Relaxed structures from a DFT study of Mo on Si's site at the 30° Shockley partial in Si (Fd-3m)

They can include metastable forms and reference structures, such as a clean host or a free molecule. Learned potentials proposed many of the starting structures, and made any amorphous part.

The defect in the perfect supercell (MoSi575), relaxed in r2SCAN with forces of up to 0.21 eV/Å left:
576
Lattice="20.0042 -18.8602 0 20.0042 18.8602 0 0 0 15.3993" pbc="T T T"
Si 20.004 -16.505 0.001
Si 22.228 -15.717 -0.001
Si 15.56 -13.359 0
Si 17.783 -12.573 -0.001
Si 11.113 -10.217 0.001
Si 13.336 -9.431 -0.001
Si 13.339 -7.073 -0.001
Si 8.891 -6.289 0.002
Si 8.893 -3.931 0.002
Si 35.585 -3.9 0.039
Si 4.451 -3.145 0.005
Si 11.116 -3.144 -0.001
Si 4.448 -0.788 0.002
Si 11.115 -0.787 -0.001
Si 17.781 -0.781 -0.001
Si 37.782 -0.799 0.01
Si 6.67 -0.001 0
Si 13.337 0 -0.001
Si 33.325 0.009 0.025
Si 13.334 2.358 -0.001
Si 20.001 2.361 0.002
Si 33.338 2.368 0.004
Si 22.225 3.143 0
Si 28.894 3.139 0.001
Si 35.564 3.142 0.004
Si 15.553 3.154 0.003
Si 15.546 5.514 0.007
Si 22.223 5.501 0.006
Si 28.894 5.498 0.002
Si 17.774 6.287 0.012
Si 24.447 6.284 0.003
Si 31.116 6.286 0.001
Si 17.77 8.643 0.015
Si 24.446 8.642 0.007
Si 19.995 9.427 0.011
Si 26.67 9.427 0.004
Si 20.015 11.784 0.027
Si 26.672 11.785 0.006
Si 22.235 12.571 0.013
Si 22.234 14.929 0.011
Si 17.812 15.698 0.017
Si 20.003 18.856 0.003
Si 15.551 12.503 0.08
Si 18.895 -15.716 1.926
Si 18.896 -13.358 1.923
Si 25.564 -13.357 1.918
Si 14.447 -12.575 1.925
Si 21.12 -12.571 1.92
Si 14.449 -10.216 1.923
Si 21.123 -10.212 1.917
Si 27.795 -10.213 1.908
Si 10 -9.432 1.927
Si 16.672 -9.43 1.921
Si 23.348 -9.428 1.911
Si 10.003 -7.074 1.927
Si 16.675 -7.072 1.92
Si 23.39 -7.071 1.889
Si 30.044 -7.068 1.856
Si 12.226 -6.288 1.924
Si 18.898 -6.284 1.916
Si 25.637 -6.296 1.858
Si 32.265 -6.296 1.897
Si 5.56 -3.931 1.931
Si 12.228 -3.93 1.924
Si 18.898 -3.925 1.92
Si 25.592 -3.939 1.897
Si 32.229 -3.945 1.923
Si 27.823 -3.17 1.881
Si 7.782 -3.144 1.927
Si 14.451 -3.143 1.923
Si 21.123 -3.142 1.915
Si 1.115 -0.783 1.93
Si 7.782 -0.786 1.925
Si 14.448 -0.785 1.924
Si 21.117 -0.784 1.921
Si 27.795 -0.808 1.905
Si 34.457 -0.793 1.932
Si 3.337 0.002 1.926
Si 10.004 0.001 1.923
Si 16.669 0.007 1.925
Si 23.341 -0.002 1.918
Si 30.015 -0.021 1.914
Si 36.676 -0.003 1.932
Si 30.009 2.342 1.918
Si 3.337 2.359 1.924
Si 10.003 2.359 1.921
Si 16.665 2.366 1.929
Si 23.337 2.357 1.925
Si 36.677 2.356 1.927
Si 5.559 3.145 1.921
Si 12.225 3.15 1.922
Si 18.89 3.146 1.929
Si 25.56 3.14 1.922
Si 32.225 3.145 1.929
Si 12.222 5.509 1.917
Si 18.886 5.503 1.935
Si 25.558 5.498 1.928
Si 32.228 5.502 1.926
Si 7.782 6.29 1.916
Si 14.439 6.314 1.929
Si 21.11 6.287 1.932
Si 27.782 6.284 1.927
Si 21.109 8.644 1.937
Si 27.781 8.642 1.929
Si 14.424 8.679 1.92
Si 10.013 9.434 1.899
Si 16.655 9.445 1.932
Si 23.334 9.427 1.933
Si 23.341 11.785 1.941
Si 25.563 12.571 1.933
Si 21.13 15.722 1.938
Si 34.443 -3.153 1.951
Si 16.721 11.81 1.981
Si 18.935 12.578 1.963
Si 18.914 14.93 1.951
Si 22.229 -15.716 3.849
Si 15.561 -13.36 3.849
Si 22.229 -13.358 3.845
Si 17.784 -12.572 3.847
Si 24.452 -12.572 3.843
Si 17.786 -10.214 3.845
Si 24.456 -10.214 3.837
Si 13.337 -9.431 3.849
Si 20.009 -9.428 3.841
Si 26.679 -9.43 3.831
Si 13.339 -7.073 3.848
Si 20.024 -7.07 3.831
Si 26.691 -7.073 3.818
Si 15.563 -6.286 3.845
Si 22.255 -6.288 3.817
Si 28.914 -6.293 3.787
Si 15.564 -3.928 3.846
Si 22.242 -3.93 3.834
Si 28.904 -3.938 3.828
Si 24.469 -3.152 3.825
Si 31.124 -3.153 3.845
Si 11.117 -3.143 3.849
Si 17.785 -3.137 3.846
Si 11.115 -0.785 3.848
Si 24.457 -0.793 3.837
Si 31.12 -0.796 3.848
Si 6.67 0 3.85
Si 13.337 0.004 3.848
Si 20.005 0.003 3.848
Si 26.681 -0.013 3.832
Si 26.675 2.347 3.842
Si 6.669 2.358 3.847
Si 13.334 2.363 3.848
Si 33.341 2.356 3.85
Si 8.892 3.145 3.846
Si 28.897 3.133 3.845
Si 8.891 5.502 3.842
Si 28.896 5.493 3.849
Si 11.113 6.291 3.843
Si 11.111 8.649 3.836
Si 20.006 -16.502 3.851
Si 11.113 -10.217 3.851
Si 8.891 -6.288 3.853
Si 8.894 -3.93 3.852
Si 35.566 -3.926 3.874
Si 4.451 -3.144 3.857
Si 4.447 -0.786 3.852
Si 17.78 -0.777 3.851
Si 37.789 -0.785 3.858
Si 0.002 0.001 3.854
Si 33.339 -0.002 3.851
Si 20 2.361 3.854
Si 22.224 3.144 3.851
Si 35.563 3.143 3.851
Si 15.553 3.159 3.853
Si 15.546 5.52 3.858
Si 22.221 5.502 3.858
Si 17.772 6.297 3.857
Si 24.446 6.284 3.854
Si 31.116 6.285 3.851
Si 24.444 8.642 3.859
Si 17.768 8.657 3.861
Si 13.331 9.442 3.864
Si 19.997 9.429 3.865
Si 26.669 9.427 3.856
Si 13.33 11.797 3.87
Si 20.02 11.785 3.89
Si 26.672 11.785 3.859
Si 15.551 12.58 3.877
Si 22.237 12.573 3.872
Si 22.234 14.93 3.864
Si 17.784 15.719 3.864
Si 30.007 -7.073 5.729
Si 25.561 -6.29 5.739
Si 18.893 -15.716 5.775
Si 18.894 -13.359 5.772
Si 25.561 -13.36 5.768
Si 14.448 -12.574 5.773
Si 21.116 -12.573 5.77
Si 14.45 -10.216 5.772
Si 21.118 -10.215 5.766
Si 27.783 -10.216 5.76
Si 10.001 -9.431 5.776
Si 16.673 -9.429 5.77
Si 23.34 -9.43 5.761
Si 10.005 -7.073 5.777
Si 16.681 -7.071 5.766
Si 23.341 -7.073 5.753
Si 12.228 -6.287 5.774
Si 18.906 -6.285 5.76
Si 32.229 -6.289 5.827
Si 5.561 -3.931 5.781
Si 12.23 -3.929 5.773
Si 18.902 -3.927 5.767
Si 25.567 -3.933 5.758
Si 32.227 -3.934 5.78
Si 7.783 -3.144 5.777
Si 14.453 -3.142 5.771
Si 21.127 -3.145 5.762
Si 27.789 -3.148 5.753
Si 34.446 -3.14 5.792
Si 1.112 -0.787 5.78
Si 7.781 -0.787 5.775
Si 14.45 -0.783 5.772
Si 21.119 -0.787 5.769
Si 27.785 -0.792 5.762
Si 34.45 -0.784 5.777
Si 3.335 -0.001 5.777
Si 10.003 0 5.773
Si 16.668 0.015 5.777
Si 23.343 -0.005 5.765
Si 30.007 -0.006 5.771
Si 36.673 0.001 5.78
Si 3.334 2.357 5.774
Si 10.002 2.358 5.771
Si 16.66 2.379 5.785
Si 23.339 2.354 5.772
Si 30.007 2.351 5.773
Si 36.675 2.358 5.776
Si 5.557 3.143 5.772
Si 12.223 3.147 5.773
Si 25.563 3.136 5.769
Si 32.228 3.14 5.775
Si 18.887 3.154 5.779
Si 12.219 5.506 5.772
Si 18.88 5.514 5.786
Si 25.56 5.495 5.775
Si 32.23 5.499 5.774
Si 7.779 6.287 5.767
Si 14.437 6.303 5.79
Si 21.107 6.288 5.785
Si 27.784 6.28 5.775
Si 21.102 8.645 5.793
Si 27.783 8.639 5.778
Si 14.43 8.662 5.8
Si 10 9.43 5.76
Si 16.655 9.435 5.793
Si 23.33 9.428 5.786
Si 16.653 11.791 5.801
Si 23.338 11.785 5.797
Si 18.88 12.575 5.802
Si 25.562 12.571 5.787
Si 18.892 14.932 5.79
Si 21.116 15.716 5.785
Si 28.873 -6.291 7.635
Si 20.003 -16.504 7.7
Si 22.226 -15.718 7.698
Si 15.559 -13.36 7.699
Si 22.225 -13.361 7.695
Si 17.782 -12.573 7.697
Si 24.447 -12.576 7.692
Si 11.114 -10.216 7.699
Si 17.784 -10.215 7.695
Si 24.447 -10.218 7.687
Si 13.338 -9.431 7.698
Si 20.006 -9.429 7.692
Si 26.668 -9.434 7.683
Si 13.344 -7.073 7.697
Si 20.008 -7.071 7.689
Si 26.659 -7.076 7.665
Si 8.894 -6.288 7.703
Si 15.568 -6.286 7.694
Si 22.231 -6.287 7.682
Si 8.895 -3.931 7.701
Si 15.566 -3.928 7.695
Si 22.233 -3.93 7.69
Si 28.895 -3.935 7.679
Si 35.554 -3.921 7.721
Si 31.118 -3.151 7.702
Si 4.447 -3.146 7.704
Si 11.118 -3.144 7.699
Si 17.788 -3.14 7.693
Si 24.458 -3.147 7.687
Si 4.445 -0.788 7.702
Si 11.116 -0.786 7.698
Si 17.783 -0.781 7.697
Si 24.451 -0.789 7.691
Si 31.115 -0.795 7.699
Si 37.784 -0.787 7.705
Si -0.002 -0.001 7.704
Si 6.668 -0.002 7.7
Si 13.339 0.001 7.697
Si 20.007 0.002 7.694
Si 26.674 -0.006 7.689
Si 33.336 -0.004 7.701
Si 6.667 2.355 7.697
Si 13.336 2.359 7.697
Si 20.002 2.361 7.7
Si 26.672 2.352 7.696
Si 33.339 2.355 7.701
Si 8.889 3.142 7.696
Si 22.226 3.141 7.699
Si 28.896 3.135 7.699
Si 35.561 3.143 7.7
Si 15.548 3.173 7.714
Si 8.887 5.499 7.693
Si 15.534 5.542 7.733
Si 22.223 5.5 7.706
Si 28.896 5.495 7.701
Si 11.108 6.289 7.696
Si 17.766 6.298 7.716
Si 24.448 6.282 7.702
Si 31.116 6.287 7.697
Si 11.1 8.646 7.695
Si 24.446 8.64 7.707
Si 17.755 8.657 7.726
Si 13.316 9.447 7.733
Si 19.985 9.432 7.721
Si 26.67 9.426 7.703
Si 19.981 11.789 7.731
Si 26.675 11.784 7.708
Si 15.509 12.585 7.711
Si 22.213 12.572 7.719
Si 22.228 14.929 7.709
Si 17.776 15.717 7.713
Si 13.287 11.799 7.818
Si 18.891 -15.719 9.625
Si 18.892 -13.361 9.622
Si 25.556 -13.364 9.618
Si 14.447 -12.575 9.624
Si 21.115 -12.574 9.62
Si 14.45 -10.216 9.623
Si 21.115 -10.216 9.617
Si 27.775 -10.223 9.609
Si 10.002 -9.432 9.625
Si 16.673 -9.43 9.621
Si 23.337 -9.432 9.613
Si 29.992 -9.433 9.616
Si 10.007 -7.074 9.626
Si 16.677 -7.072 9.621
Si 23.339 -7.073 9.608
Si 29.958 -7.072 9.556
Si 12.231 -6.288 9.623
Si 18.9 -6.285 9.618
Si 25.561 -6.291 9.599
Si 32.208 -3.953 9.634
Si 5.559 -3.932 9.628
Si 12.23 -3.93 9.623
Si 18.898 -3.926 9.619
Si 25.568 -3.934 9.612
Si 27.794 -3.154 9.612
Si 7.782 -3.145 9.626
Si 14.453 -3.143 9.621
Si 21.122 -3.143 9.617
Si 1.109 -0.788 9.629
Si 7.781 -0.788 9.624
Si 14.45 -0.785 9.622
Si 21.117 -0.784 9.62
Si 27.782 -0.796 9.614
Si 34.45 -0.798 9.622
Si 3.332 -0.003 9.627
Si 10.004 -0.001 9.622
Si 16.67 0.006 9.623
Si 23.341 -0.002 9.618
Si 30.005 -0.015 9.625
Si 36.67 -0.004 9.628
Si 30.006 2.347 9.626
Si 3.332 2.354 9.623
Si 10.002 2.357 9.621
Si 16.665 2.366 9.628
Si 23.337 2.355 9.624
Si 36.672 2.355 9.624
Si 5.554 3.139 9.621
Si 12.226 3.141 9.62
Si 18.89 3.147 9.626
Si 25.561 3.14 9.622
Si 32.222 3.148 9.618
Si 12.221 5.497 9.619
Si 18.885 5.505 9.633
Si 25.56 5.497 9.626
Si 32.227 5.505 9.622
Si 7.773 6.281 9.616
Si 21.11 6.287 9.631
Si 27.783 6.283 9.625
Si 21.107 8.645 9.638
Si 27.783 8.641 9.627
Si 23.332 9.427 9.632
Si 16.625 11.791 9.617
Si 23.333 11.784 9.637
Si 25.559 12.57 9.631
Si 18.893 14.935 9.636
Si 21.117 15.714 9.633
Si 34.431 -3.16 9.652
Si 14.417 6.352 9.667
Si 14.37 8.737 9.715
Si 16.624 9.433 9.659
Si 18.865 12.581 9.665
Si 32.161 -6.303 9.801
Si 20.004 -16.503 11.55
Si 22.227 -15.718 11.549
Si 15.559 -13.361 11.549
Si 22.225 -13.361 11.546
Si 17.782 -12.574 11.547
Si 24.448 -12.577 11.543
Si 17.784 -10.216 11.546
Si 24.446 -10.22 11.538
Si 13.337 -9.431 11.549
Si 20.007 -9.429 11.544
Si 26.666 -9.437 11.534
Si 13.341 -7.073 11.549
Si 20.013 -7.071 11.543
Si 26.665 -7.081 11.524
Si 15.564 -6.286 11.546
Si 22.239 -6.287 11.54
Si 28.886 -6.318 11.498
Si 28.904 -3.956 11.533
Si 15.564 -3.928 11.547
Si 22.235 -3.929 11.542
Si 11.117 -3.145 11.548
Si 17.786 -3.14 11.545
Si 24.46 -3.147 11.539
Si 11.115 -0.787 11.547
Si 17.782 -0.781 11.548
Si 24.452 -0.79 11.543
Si 6.667 -0.006 11.549
Si 13.338 0 11.547
Si 20.005 0.002 11.546
Si 26.675 -0.006 11.541
Si 33.311 0.012 11.516
Si 6.663 2.35 11.546
Si 13.334 2.358 11.548
Si 26.672 2.352 11.546
Si 33.332 2.37 11.543
Si 8.885 3.134 11.545
Si 22.225 3.143 11.549
Si 28.894 3.139 11.548
Si 35.56 3.139 11.548
Si 8.88 5.487 11.541
Si 11.102 6.256 11.537
Si 31.116 6.286 11.549
Si 11.092 8.599 11.535
Si 11.114 -10.216 11.55
Si 8.893 -6.289 11.55
Si 8.894 -3.931 11.55
Si 35.578 -3.904 11.579
Si 31.14 -3.178 11.572
Si 4.447 -3.148 11.553
Si 4.444 -0.791 11.551
Si 31.105 -0.809 11.559
Si 37.787 -0.786 11.551
Si 0.001 0 11.555
Si 20.002 2.36 11.551
Si 15.552 3.154 11.552
Si 15.544 5.514 11.561
Si 22.224 5.501 11.555
Si 28.894 5.497 11.55
Si 17.77 6.29 11.557
Si 24.447 6.284 11.552
Si 17.764 8.649 11.569
Si 24.447 8.642 11.555
Si 19.99 9.427 11.564
Si 26.671 9.427 11.553
Si 19.991 11.784 11.576
Si 26.674 11.785 11.553
Si 15.575 12.545 11.586
Si 22.219 12.57 11.562
Si 22.229 14.927 11.556
Si 17.798 15.717 11.567
Si 13.224 9.583 11.655
Si 12.661 11.934 12.105
Si 30.288 -7.118 13.213
Si 32.293 -4.081 13.438
Si 9.993 9.413 13.433
Mo 14.294 13.365 13.423
Si 18.893 -15.721 13.475
Si 18.892 -13.361 13.473
Si 25.561 -13.363 13.468
Si 14.448 -12.575 13.474
Si 21.116 -12.575 13.471
Si 14.449 -10.216 13.473
Si 21.118 -10.216 13.469
Si 27.779 -10.222 13.457
Si 10.001 -9.431 13.475
Si 16.672 -9.43 13.471
Si 23.342 -9.431 13.465
Si 10.003 -7.074 13.476
Si 16.676 -7.072 13.471
Si 23.354 -7.073 13.466
Si 12.227 -6.287 13.473
Si 18.9 -6.285 13.468
Si 25.583 -6.294 13.457
Si 5.559 -3.932 13.478
Si 12.228 -3.93 13.473
Si 18.898 -3.926 13.47
Si 25.576 -3.936 13.461
Si 27.804 -3.155 13.454
Si 7.782 -3.146 13.475
Si 14.451 -3.143 13.472
Si 21.122 -3.143 13.467
Si 34.566 -3.023 13.526
Si 1.113 -0.788 13.479
Si 7.78 -0.789 13.474
Si 14.449 -0.785 13.473
Si 21.117 -0.785 13.471
Si 27.786 -0.797 13.464
Si 34.412 -0.692 13.464
Si 3.335 -0.002 13.476
Si 10.003 -0.003 13.473
Si 16.669 0.007 13.473
Si 23.341 -0.002 13.469
Si 30.005 -0.004 13.475
Si 36.68 -0.009 13.478
Si 3.334 2.355 13.473
Si 10 2.354 13.471
Si 16.665 2.366 13.477
Si 23.337 2.356 13.474
Si 30.004 2.354 13.474
Si 36.67 2.356 13.476
Si 5.556 3.14 13.472
Si 12.223 3.14 13.473
Si 18.889 3.148 13.476
Si 25.561 3.14 13.472
Si 32.224 3.142 13.475
Si 12.217 5.495 13.471
Si 18.885 5.506 13.482
Si 25.559 5.498 13.477
Si 32.228 5.501 13.475
Si 7.778 6.282 13.465
Si 14.431 6.301 13.482
Si 21.11 6.286 13.48
Si 27.782 6.283 13.476
Si 21.11 8.643 13.485
Si 27.782 8.642 13.478
Si 14.4 8.658 13.482
Si 16.636 9.404 13.495
Si 23.334 9.427 13.481
Si 16.694 11.747 13.507
Si 23.339 11.785 13.483
Si 18.898 12.577 13.51
Si 25.562 12.57 13.479
Si 18.909 14.928 13.486
Si 21.127 15.715 13.484
Si 29.098 -6.32 15.22
Si 26.804 -7.069 15.321
Si 28.954 -3.962 15.347
Si 31.186 -3.184 15.348
Si 13.326 11.841 15.323
Si 22.231 -13.357 15.395
Si 24.456 -12.569 15.392
Si 17.784 -10.215 15.396
Si 24.462 -10.209 15.388
Si 20.007 -9.428 15.393
Si 26.689 -9.425 15.379
Si 20.013 -7.07 15.393
Si 15.562 -6.286 15.395
Si 22.239 -6.287 15.386
Si 15.563 -3.928 15.396
Si 22.237 -3.929 15.39
Si 17.785 -3.139 15.395
Si 24.463 -3.148 15.385
Si 24.453 -0.79 15.392
Si 31.124 -0.814 15.383
Si 20.005 0.003 15.396
Si 26.677 -0.007 15.389
Si 6.669 2.356 15.397
Si 26.672 2.351 15.396
Si 8.89 3.143 15.395
Si 8.89 5.5 15.391
Si 11.109 6.293 15.391
Si 11.113 8.651 15.368
Si 13.318 9.487 15.391
